{"compound": "amorphous gallium zinc oxide with an atomic Ga:Zn ratio of 2:1", "system": "O atom (bonded to 3 Ga; 2.44 Å from the defect) at an O vacancy (charge 0; the missing O was bonded to 2 Ga and 1 Zn; nearest metals Ga at 1.4 Å, Zn at 1.7 Å, Ga at 1.8 Å, Zn at 3.3 Å and Ga at 3.5 Å)", "method": "LAK on r2SCAN geometries", "remark": "such values missed their lab check; a learned potential made the glass", "C_Q (e²qQ/h) of ¹⁷O [MHz]": -5.12}